* CSi3 (space group R3): r2SCAN+rVV10 calculated lowest direct bandgap 1.022 eV